compound; space group; system; theory; remark; formation energy [eV]
ordered NaGaS0.5Se1.5; C2, #5; neutral sodium vacancy (VNa), relative to the pure elements, supercell of 48 atoms; PET-OMat-S+D3(BJ) (machine-learned potential); -; 2.23
SnGe7; R3; neutral Ge vacancy (site 2 of 3), 32-atom cell, Ge-rich; LDA; doubtful: it includes the strain energy of another functional's geometry; 1.15
Ag3GaBi3S8; R-3m, #166; neutral gallium self-interstitial (Ga_i), relative to the pure elements, supercell of 30 atoms; r2SCAN; -; -0.94
BaSr2Zn; P4mm, #99; neutral strontium vacancy (VSr) (12-fold site), relative to the pure elements, supercell of 32 atoms; HSE06; doubtful: it includes the strain energy of another functional's geometry; 0.89
BaB6; Pm-3m, #221; neutral barium self-interstitial (Ba_i), 56-atom host supercell, Ba-rich regime; HSE06; doubtful: it includes the strain energy of another functional's geometry; 9.83
Mn2CrGeS6; R3; neutral Cr-on-Mn antisite (site 1 of 2), 30-atom cell, from the pure elements; HSE06; doubtful: it includes the strain energy of another functional's geometry; -0.03
ordered Mg0.5Cd0.25Zn0.25Te; R3m, #160; neutral tellurium-on-cadmium antisite (TeCd), relative to the pure elements, supercell of 32 atoms; r2SCAN; -; 2.69
CuCdAlS3; Cm, #8; neutral aluminum vacancy (VAl), relative to the pure elements, supercell of 36 atoms; MACE-MPA-0 (machine-learned potential); -; 3.52